First-principles data

Calculations on Sr2MnSnO6 (I4/m) (+1.2% biaxial strain in the (001) plane) with AK13 yield a total magnetic moment per atom of 0.30 μ_B/atom. Calculations on Co₄AlIn₂Ge (Pmmm, #47) ((001) plane strained biaxially by +1.5%) with GAM yield a total magnetic moment per atom of 0.32 μ_B/atom.